Calculated properties

DFT (r2SCAN) predicts that Na3LuSb2 (sodium lutetium antimonide) (space group Ibam, no. 72) has an enthalpy of formation of -0.71 eV per atom.
DFT (r2SCAN) gives U4PuN5 (space group Cm) an enthalpy of formation of -1.51 eV per atom.